Computed values

PBEsol run on LaCuSn [P63mc], on the lattice of LaAuSn finished: mean distance to the nearest neighbour = 2.913 Å, mean distance from the Cu site to its 10 nearest neighbours = 3.197 Å
r2SCAN+rVV10 run on Ga₂Te₃ (gallium(III) telluride) [No. 166], with the lattice vectors of In₂Te₃ finished: mean distance to the nearest neighbour = 2.855 Å, mean distance from the Ga site to its 6 nearest neighbours = 2.946 Å